rhombohedral Pd$_{3}$Se$_{2}$ (R3, no. 146)
functional: optB88-vdW
density of states within about 0.4 eV of the Fermi level: 0.399 states/eV per atom

rhombohedral ScZrN$_{2}$ (R$\bar{3}$m, no. 166)
functional: PBEsol
density of states within about 0.4 eV of the Fermi level: 0.226 states/eV per atom

rhombohedral In$_{3}$AlAs$_{2}$Sb$_{2}$ (R3m, no. 160), tin substituting for indium (Sn$_{In}$) (next to 1 As and 3 Sb), 1/12 substitution
functional: HSE06
remark: doubtful: it includes the strain energy of another functional's geometry
substitution energy: 0.95 eV

trigonal Y$_{2}$HfP$_{3}$ (P$\bar{3}$m1, no. 164), strontium substituting for yttrium (Sr$_{Y}$), 1/8 substitution
functional: rev-vdW-DF2
density of states within about 0.4 eV of the Fermi level: 0.222 states/eV per atom

tetragonal MgCu$_{2}$SbS$_{4}$ (I$\bar{4}$2m, no. 121), lithium substituting for copper (Li$_{Cu}$), 1/8 substitution
functional: PBEsol
substitution energy: -1.57 eV

orthorhombic InGa$_{5}$P$_{3}$As$_{3}$ (Pmm2, no. 25), neutral phosphorus-on-gallium antisite defect (P$_{Ga}$) (next to 3 As and 1 P), 24-atom supercell, referenced to the pure elements
functional: SOGGA
remark: doubtful
formation energy: 2.33 eV

HfTe2 (P63mc), Ta substituting for Hf, 1 in 8
functional: LDA
remark: doubtful
density of states within about 0.4 eV of the Fermi level: 0.311 states/eV per atom

Y5Zr3N8 (R-3m), Hf substituting for Zr, 1 in 6
functional: PET-OMat-S (machine-learned potential)
substitution energy: -0.09 eV